Computed values

cubic ordered Al$_{0.25}$In$_{0.75}$Sb (space group P-43m) / SCAN+rVV10 / enthalpy of mixing ΔH$_{mix}$ from the F-43m end members InSb and AlSb 5.903 meV/atom
Al3InSb4 (space group P-43m) / PET-MAD-S 1.6+D3(BJ) (machine-learned potential) / enthalpy of mixing ΔH$_{mix}$ from the F-43m end members InSb and AlSb 10.28 meV/atom
tetragonal ordered Al$_{0.5}$In$_{0.5}$Sb (space group P-4m2) / LAK / enthalpy of mixing ΔH$_{mix}$ from the F-43m end members InSb and AlSb 13.86 meV/atom